DFT results

| Formula | Space group | Case | Theory | Remark | Result |
|---|---|---|---|---|---|
| amorphous InZnO_x (In/Zn = 1/5) | - | random atom, defect-free | r²SCAN ΔSCF | not checked against measurements; a learned potential made the glass | lowest Zn 2p core-level shift among 4 sites, relative to the mean Zn 2p binding energy of the defect-free film -0.19 eV; Zn 2p chemical shift with respect to the average Zn 2p binding energy in the defect-free film, highest of 4 sites 0.25 eV; Zn 2p binding energy shift scatter (1σ, 4 sites) 0.19 eV |
| Li2AgIn | F-43m | - | DFT-r2SCAN | not checked against measurements | λ$_e$-ph 0.408; transport electron-phonon coupling constant λ$_{tr}$ 0.400; logarithmically averaged phonon energy ħω_log 12.1 meV |
| dried non-crystalline SiO$_2$ with strained, surface-exposed Si and free OH at an areal density of 1.4 nm⁻² | - | Cl atom (bonded to Mo, and to Si of the surface) of intact adsorbed MoOCl4, adsorbate coverage of 0.69 per nm² | PBEsol ΔSCF on r²SCAN+rVV10 geometries | its lab check passed, but had no case like this; one small patch, and a learned potential made the glass; the surface is metastable, as it has a lower form; at best metastable, as a reacted form is lower | Cl 2p3/2 core-level binding energy (CLBE, from the surface's pre-adsorption vacuum level, aligned to one measured peak) 206.21 eV |
| monoclinic HfO$_2$ | - | vacancy-indium pair (V$_{\mathrm{O}}$–In$_{\mathrm{Hf}}$), O site in a shell of 3 Hf, mean radius 2.08 Å, charge states -1 and -2 with net moments of 0 μB and 1 μB respectively | DFT-HSE06 | from an extrapolated curve; such barriers missed their lab check, and real ones can be far lower | Marcus activation energy for electron capture by the defect in charge state -1 0.11 eV |
| the gas-phase reaction Te(OEt)2 + H2O → Te(OH)(OEt) + EtOH | - | - | ωB97M-V//PBE0-D3(BJ) | not checked against measurements | reaction enthalpy at 298 K 11.2 kJ mol⁻¹; reaction Gibbs free energy at 298 K and 1 bar 2 kJ mol⁻¹; reaction Gibbs free energy at 500 K and 1 bar -6 kJ mol⁻¹; reaction Gibbs free energy at 700 K and 1 bar -14 kJ mol⁻¹ |
| Si(111) with every top Si atom bearing a single H | - | etch step (*Si)GeHF2 → *SiH + GeF2(g) (GeF2 leaving), 1.15 nm^2 surface supercell | transition-state theory on r²SCAN+rVV10 | this method missed its lab check on barriers | log10(k [s⁻¹]) of the activated step at 25 °C -17.9; log10(k [s⁻¹]) of the activated step at 250 °C -4.7; log10(k [s⁻¹]) of the activated step at 600 °C 2.4 |
| TiN | Fm-3m | neutral Ti vacancy | optB86b-vdW on r²SCAN geometries | not checked against measurements | E$_f$ (bulk Ti reference) 3.46 eV |
| gas-phase dissociative electron attachment e⁻ + WOCl4(NHMe2) → WOCl4⁻ + HNMe2 | - | - | ωB97M-V//ωB97X-D3(BJ) | not checked against measurements | thermodynamic threshold energy at 0 K -2.76 eV |
| gaseous InMe2(OiPr)⁺ | - | doublet, cation of: isopropoxodimethylindium | ωB97X-D3(BJ) | - | In(center)–C(ligand) distance 2.091 Å; R_In–O 2.294 Å; C-In-C bond angle 164 °; smallest carbon–indium–oxygen angle 97 °; maximum C-In-O angle 99 ° |
| isolated system of one neutral niobium atom and one neutral tantalum atom | - | lowest-energy electronic solution found | scalar-relativistic r²SCAN | - | E$_{HOMO}$ at R = 0.8 Å -5.05 eV; E$_{HOMO}$ at R = 0.9 Å -5.82 eV; E$_{HOMO}$ at R = 1 Å -5.32 eV; E$_{HOMO}$ at R = 1.1 Å -5.05 eV; E$_{HOMO}$ at R = 1.2 Å -4.90 eV; E$_{HOMO}$ at R = 1.3 Å -3.97 eV |
| reaction Ni(CH2CHCH2)(Cp)* + H* → Ni(CH2CHCH2)* + CpH* on Ni/Si-terminated NiSi(111) | - | - | harmonic transition-state theory on rev-vdW-DF2 | this method missed its lab check on barriers; the path may rise further; the barrier may be far too high, as the path may not begin at the reactant's lowest pose; only an estimate, as no saddle converged | log10 of the forward rate coefficient in s⁻¹ per surface site at 200 °C, for unit coverages of the reactants -4.0; log10 of the forward rate coefficient in s⁻¹ per surface site at 300 °C, for unit coverages of the reactants -1.0; log10 of the forward rate coefficient in s⁻¹ per surface site at 400 °C, for unit coverages of the reactants 1.1; log10 k$_b$ (s⁻¹ per site, unit coverages) at 300 °C -16.4 |
| gaseous SiFCl3 | - | name: trichlorofluorosilane | PBE0-D3(BJ)//ωB97X-D3(BJ) | - | vertical ionization energy 11.71 eV; IE_ad 11.45 eV |
| gas-phase ion-pair formation e⁻ + P(NMe2)3 → P(NMe2)2⁺ + NMe2⁻ + e⁻ | - | - | r²SCAN-D4//ωB97X-D3(BJ) | not checked against measurements | thermodynamic threshold energy at 0 K 7.73 eV |
| interstitial H in amorphous InGaZnO4 of low density (5.53 g/cm³) | - | 168-atom sample no. 5 | HISS | a learned potential made the glass; not checked against measurements | E$_{CBM}$ − ε(+1/-1) for the lowest-energy site at each q (hydride only at q = -1) -0.37 eV; (+1/-1) charge transition level below the conduction band minimum, between the most stable site of each charge state -0.16 eV |
| Mo substituting for Ru at the Σ3 (112)[1-10] symmetric tilt grain boundary in CsCl-type RuAl | - | 1.15 solute atoms per nm² | PBEsol + Landauer transport | the same calculation in r2SCAN missed its lab check on pure metals' clean boundaries; may not be converged | change in specific resistance relative to the clean grain boundary 0.15 fΩ m²; resistance-area product 0.772 fΩ m²; average reflection probability R 51.3 %; G/A (Landauer) 0.6648 ×10¹⁵ S/m² |
| bare Mo(110) slab | - | tricarbonyl(cycloheptatriene)molybdenum adsorbed on a full inhibitor layer of butanal (bound by butanal → C4H7O* + ½ H2; 5.9 per nm²), simulation cell cross-section 1.54 nm² | r²SCAN+rVV10 | - | shortest oxygen–hydrogen distance, from the molecule to an inhibitor 2.53 Å; height of the precursor Mo atom above the topmost heavy atom of the undisturbed layer 2.1 Å; sum of the Bader net atomic charges over the adsorbed molecule -0.05 e |
| clean NiAl(110) surface | - | C atom (bonded to 2 H, and to 2 Ni and Al of the surface) of intact adsorbed CH2, adsorbate coverage of 1.08 per nm² | r²SCAN+rVV10 | - | shortest C–H bond length 1.09 Å; maximum C–H bond length 1.12 Å; d$_{min}$(C_ads–Ni_surf) 1.98 Å; C-Ni bond length to surface (max) 2.03 Å; interatomic distance of the C-Al bond (adsorbate to substrate) 2.07 Å; vertical offset Δz from the highest non-H atom of the pre-adsorption surface 1.3 Å |
| N dangling bond with three Ga back bonds close to the interface of Al$_2$O$_3$ on (0001) GaN | - | 1.1 Å into the GaN from interface 2, the N face, (000-1), of GaN against Al2O3, total charge 0, reaction: N-H + H′2 → N-H′ + HH′ | RPBE | one path at one site in one model; not checked against measurements | forward energy barrier 1.68 eV; backward barrier 1.68 eV; total-energy change from initial to final state 0.00 eV |
| substitutional I on one Si site 3.1 Å below the Si-terminated PtSi(011) surface | - | axis convention b < a < c | r²SCAN+rVV10 on rescaled rev-vdW-DF2 geometries | the same calculation in rev-vdW-DF2 missed its lab check on pure metals | energy to replace one silicon atom with iodine, referred to gaseous HI less half a molecule of H$_2$ and to solid silicon 4.14 eV; impurity segregation energy, E(this site) − E(same site type 5.1 Å deep) 0.15 eV |
| 180° DW on (11$\bar{2}$0) in wurtzite-type ZnO | - | {11-20} inversion domain boundary, biaxially strained by -2% in the plane normal to [0001] | r²SCAN+rVV10 | not checked against measurements; small changes of the gap are unreliable | calculated bandgap (of a single domain, on the supercell's k-mesh) 1.2 eV; calculated bandgap (with the walls, on the supercell's k-mesh) 1.2 eV; upward shift of the valence band top from its single-domain position 0.04 eV; ΔE$_{CBM}$ (vs. single domain) 0.04 eV |
| amorphous In-Ga-Zn oxide (In:Ga:Zn = 1:3:2) | - | Ga atom (bonded to 4 O at 1.80 to 1.86 Å), defect-free, quenched sample 5 | r²SCAN with semicore states | such values missed their lab check; a learned potential made the glass | ⁷¹Ga quadrupole coupling C_Q (eQV_zz/h) -14.3 MHz |
| TiO$_2$ (anatase, 8 f.u.) with Ti partially replaced by 1 Zn and 2 Ta | - | most stable configuration found, cell and ions fully relaxed, Cm symmetry | r²SCAN+rVV10 | not checked against measurements | mean tantalum–ligand distance 1.972 Å; effective coordination number of Ta 5.8; mean titanium–ligand distance 1.947 Å; effective coordination number of Ti 5.9; mean zinc–ligand distance 2.045 Å; effective coordination number of Zn 5.5 |
| wurtzite-structure AlN containing 25 at.% zinc and 25 at.% silicon relative to total cations | - | no applied stress, one SQS realization with cell contents Al$_{24}$Zn$_{12}$Si$_{12}$N$_{48}$ | DFT-PBEsol | the same calculation in r2SCAN+rVV10 missed its lab check | basal-plane high-frequency permittivity ε$_∞$,11, 3 ∥ c 5.03; ε$_∞$,∥ 5.23 |
| wurtzite GaN | - | manganese replacing gallium (Mn$_{\mathrm{Ga}}$), total magnetic moment 2 μB for q = +2 and 3 μB for q = +1 | DFT-r2SCAN | such barriers missed their lab check, and real ones can be far lower | Marcus activation energy for electron capture by the defect in charge state +2 0.75 eV; classical hole trapping barrier from configuration-coordinate potential energy curves, defect charge +1 before capture 0.02 eV; hole capture barrier from Marcus theory (initial charge state +1) 0.02 eV |
| the aqueous equilibrium [Pd(NH3)(H2O)3]²⁺ + NH3 ⇌ [Pd(NH3)2(H2O)2]²⁺ + H2O | - | - | r²SCAN-D4/SMD//B3LYP-D4 with 12 explicit outer waters | the same calculation in ωB97M-V/SMD missed its lab check; the method's mean absolute error on like measurements is 1.9 log units | log10 of the association constant at 25 °C 9.0 |
| the aqueous cleavage of the Si-O bond of SiH-O at a corner of the cage Si4O6, whose other corners bear H (a cluster model of hydrogen silsesquioxane) by F⁻ | - | 3 further explicit waters, etchant at 1 mol/L, associative path | B3LYP-D4/C-PCM | this method missed its lab check; rough, as its top isn't a saddle | ΔG at 25 °C from the lower to the upper of the two points defining the ωB97M-V barrier 32.8 kJ mol⁻¹ |
| Cu | Fm$\bar{3}$m, no. 225 | W_Cu + O_i defect complex, separated by 1.90 Å, 4 host atoms adjacent to both, 5 Cu around O, 108-site supercell | DFT-r2SCAN | - | V$_{rel}$(pair) − ΣV_rel(isolated defects) 0.4 Å^3; maximum displacement d$_{max}$ of the host atoms 0.24 Å; q$_{Bader}$(W) 0.86 e; d$_{min}$(W-Cu) 2.54 Å; off-centre shift of tungsten relative to its lattice site 0.09 Å; q$_{Bader}$(O) -1.15 e |
| organosilicate glass (SiCOH) with 25% of its bridges as Si-CH$_2$-Si (Si$_{32}$C$_{16}$O$_{48}$H$_{32}$ model) | - | reaction Si-O + HF → Si-F + H-O of one molecule with one Si-O bond, for one representative 1.63 Å Si–O bond, attacked Si coordinated by 4 O, leaving O by 2 Si, Si–O–Si angle 144° | PBE0-D3(BJ) on r²SCAN+rVV10 geometries | barely checked against measurements; the glass is a bond-switching model; probably about 0.2 eV too low, to judge by coupled cluster on molecules; the highest of 2 saddles | E$_{TS}$ (vs. free gas + empty glass) 1.18 eV; transition-state energy above the molecule's lowest state beside the bond 1.63 eV |
| β-Si$_3$N$_4$ | - | antimony replacing silicon (Sb$_{\mathrm{Si}}$), total magnetic moment 1 μB for q = -2 and 0 μB for q = -3 | HISS + one-dimensional multiphonon theory with HSE06 coupling | it has rearranged away from the named sites; one vibration describes it poorly; the repulsion is overstated; depends on where the coupling is taken; such values missed their lab check badly, and real capture can be far faster | direct multiphonon electron capture cross-section at room temperature, charge state -2 4.8e-20 cm² |
| single W adatom on hydroxylated α-Al2O3(0001), with 15.3 bridging OH per nm² | - | no chemical reaction with the support | DFT-PBEsol | the same calculation in r2SCAN+rVV10 missed its lab check | binding energy relative to the free atom (positive = bound) 1.12 eV |
| otherwise H-covered (11$\bar{2}$0) surface of 4H-SiC | - | reaction BH2* → BH* + H* (decomposition of an adsorbed fragment; the group's H moves to a surface C atom that is bonded to its site) at two bonded surface atoms (Si-BH2 and bare C), periodic surface cell, 1.07 nm² | RPBE//r²SCAN+rVV10 | r2SCAN+rVV10 missed its lab check on barriers; other bonds change too; the surface rearranged as it relaxed | activation energy from the start of the reaction path 1.84 eV; reverse activation barrier E$_a$(rev) 0.97 eV |
| missing germanium atom near the interface of pseudomorphic Si$_{0.75}$Ge$_{0.25}$ on Si(001) | - | 3.4 Å into the Si0.75Ge0.25 from interface 1, at a site bonded to 2 Ge + 2 Si, Fermi level at the VBM of Si0.75Ge0.25, against Ge | DFT-HSE06 | one site in one model; includes a wider rearrangement of the stack; not checked against measurements | E$_f$ (q = 0) 3.41 eV; E$_f$ (q = -1) 3.91 eV; E$_f$ (q = -2) 4.57 eV |